Simulation summary

PBE+D4 gives AlSb (F-43m) a G_VRH of 29.27 GPa, a Hill-averaged Young's modulus of 74.57 GPa, a single-crystal elastic constant C11 of 81.59 GPa, a single-crystal elastic constant C12 of 41.64 GPa, a single-crystal elastic constant C44 of 37.82 GPa and a ν (Hill average) of 0.274. In experiments on it, the shear modulus is 31.1 GPa (zincblende, isotropic polycrystal average), the Young's modulus is 79.4 GPa (zincblende, isotropic polycrystal average), the C11 is 87.7 GPa (cubic), the C12 is 44.2 GPa (300 K), the C44 is 41.6 GPa (300 K) and the Poisson's ratio is 0.33 (zincblende).
GGA-PBEsol predicts that the Mg2CdZn2Te5(010) surface (Imm2, no. 44) (6.7-Å-thick slab) has an ionization potential of 5.37 eV.
GGA-PBE predicts that the In_Ga defect (site 2 of 3) in ordered FeGa1.5Al1.5 (P2/m, no. 10) (1/12 substitution) has a calculated largest eigenvalue gap in the neighborhood of the Fermi level of 0.242 eV and a calculated energy gap between occupied and unoccupied states of 0.242 eV.
AM05 predicts that marcasite-type NiSb2 has a density of electronic states g(E) within roughly 0.4 eV on either side of the Fermi level of 0.442 states/eV per atom.
GGA-PBE predicts that Pd6Si2Ge (P-6, no. 174) has a calculated bandgap energy of 0.00 eV.
HSE03 predicts that Sr2ZrTiO6 (I4/m) (remark: doubtful: it includes the strain energy of another functional's geometry) has a mixing enthalpy with respect to I4/mcm SrTiO3 and I4/mcm SrZrO3 of 7.777 meV atom⁻¹.
RPBE gives the rutile-type SiO2(100) surface (6.3-Å-thick slab) an electron affinity χ of 4.23 eV. Experiment gives SiO2 (amorphous) an electron affinity of 0.9 eV (298 K).
GGA-PBE gives chalcopyrite CdGeAs2 a single-crystal elastic constant C44 of 35.64 GPa, a ν (Hill average) of 0.283, a polycrystalline P-wave velocity of 4.116 km/s, a vt (polycrystal) of 2.265 km/s and a Debye temperature from elastic constants of 252.0 K. In experiments on it, the C44 is 42.1 GPa (chalcopyrite, single crystal, 290 K, ultrasonic wave velocity), the Poisson's ratio is 0.32, the longitudinal speed of sound is 3.78 km/s and the Debye temperature is 253 K (single crystal).
GGA-PBEsol predicts that the ordered Ta0.25Nb0.75(110) surface (Fm-3m, no. 225) (4.6-Å-thick slab) has a surface energy σ of 2.40 J/m^2.
DFT-LDA gives Al4BSb2As3 (Imm2) (remark: doubtful: it includes the strain energy of another functional's geometry) a mixing enthalpy with respect to Imm2 Al4BSb5 and Imm2 Al4BAs5 of 33.74 meV atom⁻¹.
GGA-PBEsol predicts that the O_N defect in Zr3CN2 (I4/mmm, no. 139) (1/10 substitution) has an energy of substitution of -1.69 eV.
PBE+D3(BJ) gives In4SeS3 (R3m) a ΔHf of -0.56 eV atom⁻¹.